non-crystalline In–Ga–Zn oxide with [In]:[Ga]:[Zn] = 1:3:2, In atom (bonded to 4 O; to 5 O without the defect; 3.36 Å from the defect) at an O vacancy (charge +2; the missing O was bonded to 1 In, 1 Ga and 1 Zn; nearest metals In at 2.4 Å, Zn at 2.4 Å, Ga at 3.2 Å, Ga at 3.3 Å and In at 3.4 Å) / HSE06 on r2SCAN geometries (remark: such values missed their lab check, which had only other elements; a learned potential made the glass; includes a lasting rearrangement of the glass) / QCC C_Q for In-115 -282 MHz
PF3(ads) on N-precovered Ru(0001) with an N areal density of 3.8 × 10^14 cm⁻², lateral cell area: 1.59 nm² / r2SCAN+rVV10//rev-vdW-DF2 (remark: the same calculation in rev-vdW-DF2 missed its lab check on clean surfaces; the clean surface's cell may differ in width) / E_ads − E_ads(clean surface), positive if weaker 0.19 eV
amorphous In-Ga-Zn oxide (In:Ga:Zn = 1:2:1), Ga atom (bonded to 4 O; 3.06 Å from the defect) (the lower in shift of 2 such) at interstitial H (charge +1; as a hydroxyl; nearest metals Ga at 2.4 Å, Ga at 2.4 Å, Zn at 2.4 Å, Ga at 2.7 Å and Zn at 2.8 Å) / r²SCAN (remark: not checked against measurements; a learned potential made the glass; without the cell's charged background, about 0.2 eV higher per unit of positive charge; with the core hole its sign may differ) / ΔEB(Ga 1s, initial state) with respect to the pristine-film Ga average -0.11 eV / Ga 1s binding energy shift in the initial-state approximation, relative to the same atom without the defect 0.04 eV
Cl_i in a-Ga-Zn-O (Ga:Zn = 5:1), at a site where it rests at charge -1 as a chloride ion, with Cl bonded to Ga at 2.26 Å, Fermi level at the conduction band minimum, against ½Cl2 / HSE06 (relaxed in HSE06) (remark: a learned potential made the glass; not checked against measurements; one site in one model; includes a lasting rearrangement of the glass) / formation energy of the defect in the -1 charge state -1.62 eV
system of two uncharged Ar atoms in free space, b = 0 trajectory on the lowest electronic state found, as a function of relative translational energy / scalar-relativistic Hartree-Fock (remark: the same calculation in r2SCAN missed its lab check on noble gases' repulsion below 80 eV) / distance of closest approach r0 at E = 1 eV 2.496 angstrom / distance of closest approach r0 at E = 3 eV 2.167 angstrom / distance of closest approach r0 at E = 10 eV 1.788 angstrom / distance of closest approach r0 at E = 30 eV 1.391 angstrom / distance of closest approach r0 at E = 100 eV 0.997 angstrom / distance of closest approach r0 at E = 300 eV 0.721 angstrom
reduced-density amorphous InGaZnO4 (ρ = 4.75 g cm⁻³), O atom (bonded to 2 In and 1 Zn; 2.41 Å from the defect) at an O vacancy holding two H (charge +2; as one H on metal and a hydroxyl; the missing O was bonded to 2 In and 1 Ga; nearest metals Ga at 1.7 Å, In at 2.0 Å, In at 2.3 Å, In at 3.6 Å and Zn at 4.6 Å) / r²SCAN (remark: such values missed their lab check; a learned potential made the glass) / NQCC C_Q for ¹⁷O 6.87 MHz / asymmetry parameter η of the electric field gradient tensor 0.19
third transition state in the aqueous cleavage of the Ge-H bond of GeH(GeH3)2-H (a cluster model of germanium) by OH⁻, 2 further explicit waters, etchant at 1 mol/L, associative path; at this point: H transfer / B3LYP-D4/C-PCM / Ge–H distance to the leaving group 3.319 angstrom / magnitude of the imaginary vibrational frequency 1306 cm^-1
wurtzite-structure GaN containing 25 at.% magnesium and 25 at.% hafnium relative to total cations, zero stress, single Ga24Mg12Hf12N48 SQS, lowest-energy unconstrained switching path found, 48 f.u. reversed / HSE06 on r2SCAN+rVV10 geometries / calculated band gap (at the transition state) 2.78 eV
HfO2 in the tetragonal P42/nmc structure with In replacing 18.8% of the cations, charge-balanced by vacancies on 4.69% of the O sites, fully relaxed Hf26In6O61 supercell, one special quasi-random structure / r²SCAN (remark: the same calculation in r2SCAN+rVV10 missed its lab check; the tetragonal cell is distorted, and is tetragonal only on average) / ΔE relative to the polar Pca2_1 phase -18.9 meV per formula unit
reaction Rh(cod)Cp(g) + 35/2 HCHO(g) → Rh(s) + 35/2 CO(g) + 13 CH4(g), cod: 1,5-cyclooctadiene / CCSD(T) with measured sublimation enthalpies / enthalpy of reaction at 298 K -12.63 eV
bare monoclinic HfO2(-111), reaction Hf* + H(Me2amd)(g) → Hf(Me2amd)* + H* (on O) (Me2amd = N,N'-dimethylacetamidinate) at a top Hf atom (originally bonded to 6 O), 1.31 nm² cell / RPBE//r2SCAN+rVV10 (remark: not checked against measurements) / reaction energy of ligand uptake -0.49 eV
H_i in a-In-Sn-O (In:Sn = 9:1), simulation cell of 153 atoms, sample ID 5 / HSE06 (relaxed in HSE06) + transition-state theory with r2SCAN prefactors (remark: a learned potential made the glass; the activation energy is too high, to judge by measurements) / activation energy of the defect's diffusivity at charge +1, 100 to 400 °C 1.03 eV / common logarithm of the pre-exponential diffusion constant D₀ in cm² s⁻¹, charge state +1, 100 to 400 °C -2.6
NH3 adsorbed on GaN(0001), with OH on three in four of the top Ga atoms and H2O on the rest, coverage 0.95 per nm², intact / r2SCAN+rVV10 (remark: the slab has an unscreened polarization field; the surface is metastable, as it has a lower form; at best metastable, as a reacted form is lower in r2SCAN+rVV10) / Bader charge on the adsorbate (net, positive for electron loss) 0.06 e / change in vacuum level on adsorption -0.25 eV
fluorinated (10-10) facet of wurtzite-phase ZnO carrying 11.9 F per square nanometre, ligand transfer F* + HCl → Cl* + HF, which hands Cl to a top Zn atom (originally bonded to 4 F and 1 O), A = 1.34 nm² per surface cell / ωB97M-V//r2SCAN+rVV10 (remark: r2SCAN+rVV10 missed its lab check on barriers; the surface is metastable, as it has a lower form) / activation energy from the adsorbed state 0.17 eV / TS energy relative to separated reactants -0.18 eV / reverse activation energy from the adsorbed products 0.27 eV
compacted amorphous SiO2, one CH4 molecule, single-cell bottleneck in a ring containing 7 silicon and 7 oxygen atoms, center-to-nearest-atom distance 1.84 Å in the pristine glass, closest approach 1.82 Å between H and O, evaluated at the transition state / r2SCAN+rVV10 (remark: the glass is a bond-switching model) / 13th highest harmonic frequency from the guest-only partial Hessian 350 cm^-1 / 14th highest harmonic frequency from the guest-only partial Hessian 310 cm^-1
SiBr3 adsorbed on Si-terminated tetragonal MoSi2(112) / RPBE//rev-vdW-DF2 (remark: the same calculation in rev-vdW-DF2 missed its lab check) / formation energy referenced to gas-phase HBr, SiH4 and H2 -2.60 eV